crystal  symmetry  method  result
Pu3NpK3Se8  R-3m, no. 166  r²SCAN+rVV10  volume magnetization μ0M 0.44 T
Cr4MgS8  R-3m, no. 166  r2SCAN meta-GGA  volume magnetization μ0M 0.49 T; spin polarization ratio at the Fermi level 93 %